Computed values

PBEsol gives Cl substituting for Ru at the Σ7 (321)[-111] symmetric tilt grain boundary in CsCl-type RuAl (areal solute density 1/1.00 nm⁻²) (remark: not checked against measurements) a segregation energy from a substitutional site in bulk RuAl (negative if bound) (most stable site) of -1.64 eV.